Calculated properties

The etch step Cl2(g) → Cl (on a further Si) + Cl (on a further Si), with the surface's Si-Si and Si-Si parted, and Si-F formed (the first reaction of Cl2 near the Si-Si back bond of (*Si)SiF3; once the site has reacted with 2 F2) on Si(111) with a single fluorine atom chemisorbed on each first-layer silicon atom (1.15 nm² cell) was studied in r2SCAN+rVV10 (remark: a ligand bridges two atoms, which the equation doesn't show; an adsorbed atom starts beneath the surface), where its change in zero-point energy from the separated reactants to the product equals 0.04 eV.
The etch step (*N)2(*NH)GaF → the surface without it + GaF(g) (GaF leaving; once the site has reacted with 1 HF) on pristine GaN(10-10) (0.99 nm² cell) was studied in r2SCAN+rVV10, where its ΔZPE (separated products minus reactants) equals -0.12 eV.